Computed values

Crystal, Symmetry, System, measured, Functional, Remark, Surface energy σ [J/m^2]
SrSiN2, P21/c, "(010) surface, 10.9 Å film", -, PBE, doubtful: it includes the strain energy of another functional's geometry, 1.46
L12 AuPd3(1 1 1) slab, -, 11.3 Å film, -, PET-OMat-S (machine-learned potential), -, 1.20
alpha-arsenic(11-20) slab, -, 17.1 Å film, -, PBE, -, 0.68
cubic dimagnesium stannide(1 1 0) slab, -, 4.8 Å film, -, SevenNet-0 (machine-learned potential), -, 0.58
CoCuAl3(11-20) slab, P3m1, 8.1 Å film, -, optB86b-vdW, doubtful: it includes the strain energy of another functional's geometry, 1.80
wurtzite gallium monoarsenide(10-10) slab, P63mc, 10.6 Å film, "GaAs (zinc-blende, F-43m): surface energy 0.86 J/m² ((110) face)", LDA, doubtful: it includes the strain energy of another functional's geometry, 0.67
rhombohedral lanthanum aluminium oxide(11-20) slab, R-3c, 8.1 Å film, -, PBE, -, 1.16
cobalt monoaluminide(10-10) slab, R-3m, 5.5 Å film, -, PBE, -, 1.70
CuPt-ordered In0.5Al0.5P(11-20) slab, -, 6.0 Å film, -, LDA, doubtful: it includes the strain energy of another functional's geometry, 0.95
cobalt metal(1 1 0) slab, Fm-3m, 3.7 Å film, "Co (Fm-3m): mean surface energy 2.282 J/m² (high temperature, near melting point)", PBEsol, -, 2.90
MoGeSi, I4mm, "(110) surface, 4.6 Å film", -, PBE, -, 1.82
cubic gallium(III) antimonide(1 1 0) slab, -, 10.8 Å film, -, MACE-MPA-0 (machine-learned potential), -, 0.44
ilmenite-type nickel titanium trioxide(0001) slab, -, 9.2 Å film, -, PET-OMat-S (machine-learned potential), -, 1.11
auricupride (Cu3Au), -, "(1 1 1) surface plane, 6.6 Å film", -, r2SCAN, doubtful: it includes the strain energy of another functional's geometry, 1.33
Co2AsI(11-20) slab, P-6m2, 7.2 Å film, -, PBE, doubtful: it includes the strain energy of another functional's geometry, 0.34
ordered PbS0.5Se0.5(11-20) slab, R-3m, 6.4 Å film, -, LDA, doubtful: it includes the strain energy of another functional's geometry, 0.71
InGaN2, Pmc21, "(010) surface, 11.7 Å film", -, PBEsol, -, 1.55
W5Mo(0 1 0) slab, Cmmm, 6.8 Å film, -, PET-OMAD-S (machine-learned potential), -, 3.46
D019 Ti3In(0001) slab, -, 9.5 Å film, -, r2SCAN, doubtful: it includes the strain energy of another functional's geometry, 1.84
wurtzite InN, P63mc, "(11-20) surface, 5.3 Å film", -, PBEsol, -, 1.49
Cs2ZrI6, Fm-3m, "(111) surface, 13.3 Å film", -, PET-OMat-S (machine-learned potential), -, 0.02
CuZnSn, Fmmm, "(110) surface, 9.1 Å film", -, PBE, -, 0.64
B4 magnesium monoxide(11-20) slab, -, 5.0 Å film, MgO (Fm-3m): surface energy 1.2 J/m² (298 K), PBEsol, -, 1.48
niobium hemicarbide(10-10) slab, P-3m1, 21.7 Å film, -, PET-OMAD-S (machine-learned potential), -, 2.93
wurtzite ZnO, P63mc, "(10-10) surface, 8.5 Å film", -, PBE+D3, doubtful: it includes the strain energy of another functional's geometry, 1.11
CaCuP, P63/mmc, "(11-20) surface, 6.1 Å film", -, PET-MAD-S 1.6 (machine-learned potential), -, 1.32
TiPdSi2(0 1 0) slab, Pmc21, 9.5 Å film, -, PBEsol, -, 1.55
TiWCr2C2, P4mm, "(110) surface, 4.3 Å film", -, PBEsol, doubtful, 2.35
Au2Cu(0001) slab, P-3m1, 20.1 Å film, -, PET-MAD-S 1.6 (machine-learned potential), -, 0.68
ordered Mg0.25Zn0.75O(11-20) slab, P3m1, 8.1 Å film, -, PBEsol, -, 1.15
HfSiC2, R3m, "(11-20) surface, 4.9 Å film", -, PBEsol, -, 1.96
AlB2-type zirconium boride(11-20) slab, P6/mmm, 6.3 Å film, -, LDA, doubtful: it includes the strain energy of another functional's geometry, 3.96